According to r2SCAN, Sn3CdS4 [Pm-3m] (on the lattice of Sn3ZnS4) has a calculated band gap Eg of 0.00 eV.
At the DD-r²SCANH level, Na2TiF6 [P-31m] (on the lattice of Na2ZrF6) shows a calculated band gap Eg of 10.75 eV.
At the HSE06 level, NbPt2 [Fd-3m] shows a calculated band gap Eg of 0.00 eV.
According to PBE0, SiP2O6F2 [P-3] (+1.5% biaxial strain in the (0001) plane, other dimensions held) has a calculated band gap Eg of 9.16 eV.
At the HSE06 level, GaY2Sc2N5 [R-3m] shows a calculated band gap Eg of 1.29 eV.
At the r2SCAN level, SnInSb [Cm] shows a calculated band gap Eg of 0.00 eV.
According to HSE06, PbGe7 [P-4m2] has a calculated band gap Eg of 0.00 eV.
At the sX-LDA level, Sr3GeO [Pnma] (+1.5% biaxial strain in the (001) plane, other dimensions held) shows a calculated band gap Eg of 0.49 eV.
In the lab, unstrained CdO (rocksalt, Fm-3m) shows a band gap of 0.84 eV (300 K, indirect). At the r2SCAN level, CdO [Fm-3m] (+1.5% uniaxial strain along [001]) shows a calculated band gap Eg of 0.00 eV.
According to SCAN, CeCoGeH [P4/nmm] (-2.4% biaxial strain in the (110) plane) has a calculated band gap Eg of 0.00 eV.
According to WC, tetragonal scheelite BiVO4 [I41/a] has a calculated band gap Eg of 2.26 eV.
At the HSE06 level, InBi [P4/nmm] (+2% uniaxial strain along [110], other dimensions held) shows a calculated band gap Eg of 0.00 eV.
According to HISS, Ir4SiGe [Pmn2_1] (sheared by +5.4% between the [100] and [001] axes) has a calculated band gap Eg of 0.00 eV.
According to PBEsol, B7N3Sb2As2 [P1] has a calculated band gap Eg of 1.15 eV.
At the rev-vdW-DF2 level, Bi3ScSb2Te9 [P3m1] (+1% axial strain in the [11-20] direction) shows a calculated band gap Eg of 0.28 eV.
At the TPSSh level, In3GaS4 [Cm] (+2% biaxial strain in the (100) plane) shows a calculated band gap Eg of 1.17 eV.
According to HSE06, Y4AlP5 [I4/m] has a calculated band gap Eg of 0.00 eV.
According to LAK, HgIrLi2 [I4/mmm] has a calculated band gap Eg of 0.00 eV.
Experiment gives unstrained SiO2 (amorphous, fused silica) a band gap of 9.0 eV (298 K). At the HSE06 level, SiO2 [P2_12_12_1] (biaxially strained by +1% in the (001) plane, cell otherwise fixed) shows a calculated band gap Eg of 7.36 eV.
According to PBEsol+DMFT, GaNiRhMn [Pmmm] has a calculated band gap Eg of 0.00 eV.
At the DD-RSH-CAM level, Mn2MgO8 [P-3m1] shows a calculated band gap Eg of 4.46 eV.
At the WC level, GaCoV2 [Immm] shows a calculated band gap Eg of 0.00 eV.
At the PBEsol+DMFT level, Ga9Mn3Y [C2/m] (keeping the YMn3Al9 lattice) shows a calculated band gap Eg of 0.00 eV.
According to r2SCAN, SnVS3Se [Ima2] ((001) biaxial strain, ε = +2%) has a calculated band gap Eg of 0.00 eV.